Computed values

Calculations on zinc-blende cadmium telluride (at 4 GPa) with r²SCAN yield a m_e* of 0.10 mₑ. As measured, CdTe (zincblende, F-43m) at ambient pressure has an electron mass of 0.1 m_e (300 K).
With GGA-PBE, we obtain for K2ICl in P4/mmm a m_e* of 0.40 mₑ.